DFT results

| Crystal | Symmetry | Theory | Remark | Formation energy [eV per atom] | lab value |
|---|---|---|---|---|---|
| ZnCd₃O₄ | Pm3̄m | GGA-PBEsol | - | -1.08 | - |
| ferroselite (iron diselenide) | - | rSCAN | doubtful: it includes the strain energy of another functional's geometry | -0.29 | formation enthalpy = -108.7 kJ/mol (298 K) |
| half-Heusler TiRhSb | - | r2SCAN meta-GGA | - | -0.95 | - |
| rock salt yttrium monoselenide | - | DFT-LDA | - | -1.91 | - |
| TiMoN | R3m | GGA-PBEsol | - | -0.91 | - |
| NbMoCN | P3m1 | GGA-PBE | doubtful: it includes the strain energy of another functional's geometry | -0.62 | - |
| TiNb₂CN₂ | I4/mmm | RPBE | doubtful: it includes the strain energy of another functional's geometry | -0.95 | - |
| LiNbO₂ (lithium niobite) | P6₃/mmc | DFT-LDA | - | -2.77 | - |
| LuRu₂Sn | Fm3̄m | PET-OMAD-S (machine-learned potential) | - | -0.41 | - |
| MoAl₂ | P6/mmm | r2SCAN meta-GGA | - | -0.18 | - |
| RhPtAgAl₃ | P4mm | PET-OMat-S (machine-learned potential) | - | -0.69 | - |
| tetragonal diplatinum silicide | - | PET-OMAD-S (machine-learned potential) | doubtful | -0.75 | formation enthalpy = -213 kJ/mol (298 K) |
| AuPd2In | P-3m1 | GGA-PBEsol | - | -0.20 | - |
| A15 Nb3Ga | Pm-3n | GGA-PBE | - | -0.19 | - |
| GaAl₂NAs₂ | I4̄m2 | PET-OMAD-S (machine-learned potential) | - | -0.46 | - |
| NbRh3 | Pm-3m | PET-OMAD-S (machine-learned potential) | - | -0.55 | - |